* L12 Fe3Ge, bismuth incorporated on the iron sublattice (Bi_Fe), 16.7% Bi substitution: SCAN DOS within ~0.4 eV of EF 0.617 states/eV per atom, spin polarization ratio near the Fermi energy -47.73 %, net spin magnetization integrated over the cell 12.9 Bohr magnetons, maximum spin magnetic moment on a single atom 2.860 Bohr magnetons
* Ca4GaP in P4/mmm, No. 123, aluminum incorporated on the gallium sublattice (Al_Ga), 25% Al substitution: HSE06 DOS within ~0.4 eV of EF 0.292 states/eV per atom
* Sc4HfTi3Ir6 in Cm: r²SCAN mass per unit volume 10.96 g/cc, mean nearest-neighbor separation 2.681 Å, cell parameter a 15.06 Å, lattice constant b 4.416 Å, c 7.649 Å, conventional-cell β 99.76 deg
* barium sulfate in Pnma, No. 62, (100) surface, film thickness 8.8 Å: HSE06 IP 7.08 eV